DFT results

We ran ωB97M-V/SMD//B3LYP-D4 with no outer waters on aqueous-phase [Ni(NH$_{3}$)$_{3}$(H$_{2}$O)$_{3}$]2+ (octahedral structure, 2S + 1 = 3) and found that its Ni–NH3 Wiberg bond index is 0.23 and its Wiberg bond index for Ni–O(aqua) is 0.13.